Computed values

Ca,W co-doped antipolar orthorhombic Pbca ZrO$_2$ with 3.12% Ca and 3.12% W on the cation sites, zero stress, one Zr$_{30}$CaWO$_{64}$ special quasirandom structure (SQS) / r2SCAN+rVV10 / effective coordination number of O: 3.4 / mean bond length of O: 2.138 Å
tetragonal P42/nmc HfO$_2$ with Ca and W substituting 3.12% and 3.12% of the cations, respectively, zero stress, one Hf$_{30}$CaWO$_{64}$ special quasirandom structure (SQS) / r2SCAN+rVV10 / effective coordination number of O: 3.2 / mean bond length of O: 2.122 Å
Sn-substituted Pca2₁ Hf$_{0.5}$Zr$_{0.5}$O$_2$, 6.25% of cation sites, epitaxially strained to the (111) plane of the polar phase at 0% biaxial strain, in its own lowest-energy orientation, single Hf$_{15}$Zr$_{15}$Sn$_2$O$_{64}$ SQS / r2SCAN+rVV10 / effective coordination number of O: 3.4 / mean bond length of O: 2.136 Å
h-BN-like Zn$_{0.67}$Mg$_{0.33}$O with 4.17% Be substitution on the cation sublattice, layers constrained to be planar, zero stress, one Zn$_{30}$Mg$_{16}$Be$_2$O$_{48}$ special quasirandom structure (SQS) / r2SCAN+rVV10 / effective coordination number of O: 4.3 / mean bond length of O: 1.994 Å